| crystal | symmetry | system | functional | remark | result |
|---|---|---|---|---|---|
| triclinic Hf2Nb16C15 | #1 | far pair | WC | doubtful: it includes the strain energy of another functional's geometry | pair association energy (negative favors association) 0.128 eV |
| hexagonal FrScSe2 | #194 | (11-20)-oriented surface, 4.0 Å film | HSE06 | - | valence band maximum below the vacuum level 5.3 eV |